Calculated properties

When Al6 As7 Ga1 [No. 119] is calculated with r2SCAN+rVV10, the formation energy is -0.58 eV/atom.
We ran r²SCAN on Se2 Te1 Zn3 [No. 44] (+1.5% (001) biaxial strain) and found that its distance from zinc to the furthest atom in its first coordination sphere is 2.646 Å and its out-of-plane strain normal to (001) is -1.751 %.